compound, space group, system, method, remark, result
CaPd2PAs, I4mm, "Sn substituting for As, 1 in 9", DFT (r2SCAN), -, mean density of states in a window of roughly ±0.4 eV centred on EF 0.391 states/eV per atom
PdTi3, Pm-3n, "Nb atom occupying a Ti lattice site (Nb_Ti), substituted fraction x = 1/24", r²SCAN+SOC, -, mean density of states in a window of roughly ±0.4 eV centred on EF 1.196 states/eV per atom
Mn5Si3-type Y5Si3, -, "Li atom occupying a Si lattice site (Li_Si), substituted fraction x = 1/12", DFT (r2SCAN), -, mean density of states in a window of roughly ±0.4 eV centred on EF 0.665 states/eV per atom
Cu2Ag, I4/mmm, -, r²SCAN+D4, -, mean density of states in a window of roughly ±0.4 eV centred on EF 0.273 states/eV per atom
Sn3Zr5C, P6_3/mcm, "neutral missing Zr atom (v_Zr) (8-fold site), calculated in a cell of 36 atoms", DFT (r2SCAN), "doubtful: the average over energy may be far from the value at the Fermi level itself, and can even change the other way", mean density of states in a window of roughly ±0.4 eV centred on EF 0.521 states/eV per atom
GeSi15, R3, -, v2-sregTM, doubtful, mean density of states in a window of roughly ±0.4 eV centred on EF 0.132 states/eV per atom
ZnNi2Co, I4/mmm, "Ir atom occupying a Co lattice site (Ir_Co), substituted fraction x = 1/8", DFT (PBEsol), -, mean density of states in a window of roughly ±0.4 eV centred on EF 1.116 states/eV per atom; spin polarization around the Fermi energy -50.56 %; net magnetic moment of the simulation cell (spin only) 16.72 μ_B; maximum site-projected spin moment 1.524 μ_B
Ti3Pd5, P4/mmm, "Zr substituting for Ti (next to 9 Pd and 5 Ti), 1 in 12", DFT (r2SCAN), -, mean density of states in a window of roughly ±0.4 eV centred on EF 0.679 states/eV per atom
Al6PdGe2, P31m, "neutral missing Ge atom (v_Ge), calculated in a cell of 27 atoms", hybrid DFT (HSE06), -, mean density of states in a window of roughly ±0.4 eV centred on EF 0.233 states/eV per atom
CuAg4Li, Amm2, -, HISS, -, mean density of states in a window of roughly ±0.4 eV centred on EF 0.238 states/eV per atom
Mo2WTiSi8, P4/mmm, "neutral missing Ti atom (v_Ti), calculated in a cell of 48 atoms", optB88-vdW, -, mean density of states in a window of roughly ±0.4 eV centred on EF 0.243 states/eV per atom
TiZrHf4N6, P-1, "B atom occupying a N lattice site (B_N) (next to 6 Hf), substituted fraction x = 1/12", DFT (PBEsol), -, mean density of states in a window of roughly ±0.4 eV centred on EF 0.323 states/eV per atom
CaB2NbO6, R-3, "neutral missing Ca atom (v_Ca), calculated in a cell of 40 atoms", DFT (PBEsol), -, mean density of states in a window of roughly ±0.4 eV centred on EF 0.510 states/eV per atom
HfZr4TiN6, Pm, "neutral Zr vacancy (site 4 of 4), 24-atom cell", AM05, -, mean density of states in a window of roughly ±0.4 eV centred on EF 0.303 states/eV per atom
Al5AgTi4, P4/mmm, -, DFT-LDA, -, mean density of states in a window of roughly ±0.4 eV centred on EF 0.762 states/eV per atom
Ba4AsSe2, Cmcm, "Al atom occupying an As lattice site (Al_As), 16.7% Al doping", DFT (PBEsol), -, mean density of states in a window of roughly ±0.4 eV centred on EF 0.599 states/eV per atom
PdIr2Y3, C2/m, "Cd atom occupying a Pd lattice site (Cd_Pd), substituted fraction x = 1/4", optB88-vdW, -, mean density of states in a window of roughly ±0.4 eV centred on EF 0.502 states/eV per atom
Al3CuNb2, P6_3/mmc, -, HISS, -, mean density of states in a window of roughly ±0.4 eV centred on EF 0.185 states/eV per atom
Pd7AuIn4, Cm, middle pair, hybrid DFT (HSE06), -, mean density of states in a window of roughly ±0.4 eV centred on EF 0.267 states/eV per atom
CoCuAgAl2, Cmcm, -, OFR2, -, mean density of states in a window of roughly ±0.4 eV centred on EF 0.561 states/eV per atom; spin polarization around the Fermi energy -38.80 %; maximum site-projected spin moment 1.760 μ_B
Mo2C, Pbcn, "Si substituting for C, 25% Si", hybrid DFT (HSE06), -, mean density of states in a window of roughly ±0.4 eV centred on EF 0.465 states/eV per atom
MoW4TaN6, P-6m2, "neutral missing N atom (v_N) (next to 3 Mo and 3 W), calculated in a cell of 48 atoms", DFT (PBEsol), -, mean density of states in a window of roughly ±0.4 eV centred on EF 0.426 states/eV per atom
Mo2WGe3Si3, Cm, "Nb atom occupying a Mo lattice site (Nb_Mo) (next to 6 Ge and 4 Si), substituted fraction x = 1/6", DFT (PBEsol), -, mean density of states in a window of roughly ±0.4 eV centred on EF 0.231 states/eV per atom
Pb2ZnCdAs4, I-4, -, DFT (PBEsol), -, mean density of states in a window of roughly ±0.4 eV centred on EF 0.136 states/eV per atom